DFT results

crystal; system; functional; remark; cross section at the 1st of 3 maxima in the O K-edge NEXAFS spectrum [Mb]; O K-edge absorption cross section at the 2nd of 3 peaks [Mb]; absolute height of the 3rd of 3 oxygen K-edge absorption peaks [Mb]
low-density amorphous structure of InGaZnO4 at 5.53 grams per cubic centimetre; O atom (neighbours Ga at 1.84 Å (which has 4 O), Ga at 1.86 Å (4 O), Zn at 2.22 Å (5 O)), defect-free, melt-quenched sample 1, broadened by 1 eV, energy scale aligned to the experimental peak of ZnO; r2SCAN with a full core hole; "not checked against measurements; a learned potential made the glass"; 1.28; 0.60; 0.36